* scission of SiH₃CH₃* into CH₃* and SiH₃* on Si-terminated MoSi₂ (112) in its tetragonal form, precovered with 8.1 Cl atoms per nm², A = 1.24 nm²: rev-vdW-DF2 (remark: this method missed its lab check on clean surfaces' barriers; the layer has a lower arrangement that the search missed; the surface itself rearranges; the layer rearranges into a higher form than its reference, and a lower one may exist; may include a further rebuilding of the surface) energy of the transition state relative to the gas-phase reactant 2.23 eV, energy of the transition state less that on the clean surface, both relative to the gas 1.30 eV
* c-boron nitride, substitutional Mn impurity at the B site, charge +1, spin 1/2, about D2d symmetry, nucleus: B with 4 N at 1.54 to 1.57 Å, 2.62 Å from the atom with the most spin, mean of 8 alike: HSE (remark: in a test radical the isotropic part was over 25% off the all-electron value) isotropic ¹¹B hyperfine coupling a 3.52 MHz, axial ¹¹B hyperfine coupling b (A∥ = a + 2b) 1.54 MHz
* gaseous Si(OMe)3(Me-amd)⁻, doublet, anion of: (N,N'-dimethylacetamidinato)trimethoxysilane: ωB97X-D3(BJ) (remark: the ion is at best metastable) Hirshfeld charge on the Si atom 0.49 e, least positive Hirshfeld charge on one methoxo ligand -0.31 e, most positive Hirshfeld charge on one methoxo ligand -0.26 e, Hirshfeld charge on the N,N'-dimethylacetamidinato ligand -0.65 e, Hirshfeld spin population on the Si atom 0.04, lowest Hirshfeld spin population on one methoxo ligand 0.00
* pristine (111) facet of Ag, ordered monolayer of the phosphonic acid C12H27O3P (R-PO(OH)2 → RPO3* + H2, R = dodecyl): r²SCAN+rVV10 on rev-vdW-DF2 geometries (remark: not checked against measurements; a small difference, which magnifies errors) reaction energy per added molecule (on going from 3.47 to 3.97 per nm², negative if favourable) 0.1 eV, reaction energy per added molecule (on going from 3.97 to 4.63 per nm², negative if favourable) -0.5 eV